{"compound": "zinc-blende GaAs", "space_group": "F-43m", "system": "vacancy of Ga, charge 0, spin 3/2, about C3v symmetry, nucleus: As with 3 Ga at 2.46 Å, with the most spin", "method": "DD-PBE0 on HSE06 geometries", "remark": "the isotropic part lacks core polarization", "isotropic ⁷⁵As hyperfine coupling a [MHz]": 95.4, "axial ⁷⁵As hyperfine coupling b (A∥ = a + 2b) [MHz]": 54.2}